Calculated properties

## alpha-AlF3 in #167
HSE03 results
calculated energy band gap: 9.89 eV
experiment: band gap 11.0 eV (approximate value)

## Ni3Sn2 in Pnma, (001) surface, 8.2 Å film
DFT (r2SCAN) results
work function: 4.74 eV